MgI2, Te substituting for I in a sheet, 1 in 24
functional: HSE06 hybrid DFT
CBM depth below vacuum: 5.71 eV

(110)-oriented GeSe2 surface (No. 122), 15.0 Å film
functional: HSE06 hybrid DFT
CBM depth below vacuum: 4.47 eV

BN (No. 187), 2D slab, 2 layers
functional: DFT-LDA
remark: doubtful
CBM depth below vacuum: 1.86 eV
lab value: BN (cubic, F-43m): electron affinity -0.3 eV

CsPbBr3 (Pnma), (010) surface, 9.0 Å film
functional: PBE+D3(BJ)
CBM depth below vacuum: 2.64 eV